Calculated properties

1. N<sub>2</sub>O on C<sub>2</sub>H<sub>5</sub>-precovered Ru(0001) (4.9 C<sub>2</sub>H<sub>5</sub>/nm²), surface cell area 1.02 nm²: optB88-vdW//rev-vdW-DF2 (remark: the same calculation in rev-vdW-DF2 missed its lab check on clean surfaces; an adsorbed state may be short-lived; the layer has a lower arrangement that the search missed; the search may have missed a lower arrangement of the layer) adsorption energy relative to that on the clean surface (positive = destabilized) -0.06 eV
2. H_ad on acac/Mo(321) with an acac areal density of 1.8 nm⁻², 1.67 nm² cell, acac: acetylacetonate: RPBE//rev-vdW-DF2 (remark: the same calculation in rev-vdW-DF2 missed its lab check on clean surfaces; the layer has a lower arrangement that the search missed; the clean surface's cell may differ in width) adsorption energy relative to that on the clean surface (positive = destabilized) 0.34 eV